SevenNet-0 (machine-learned potential) predicts that a (11-20) slab of nickeline (nickel monoarsenide) (7.3 Å thick) has a surface energy of 0.73 J/m2.